Computed values

Crystal	Symmetry	Case	Theory	Remark	Germanium-73 quadrupole coupling constant (QCC) [MHz]	Voronoi atomic spin population ρ [electrons]
alpha-quartz GeO2	P3121	S on O's site, charge +1, spin 1/2, about C1 symmetry, nucleus: Ge with 3 O at 1.72 Å and 1 S at 2.26 Å, 2.26 Å from the atom with the most spin, mean of 2 alike	DD-PBE0 on HSE06 geometries	a lower, rearranged state exists	-52.3	-0.003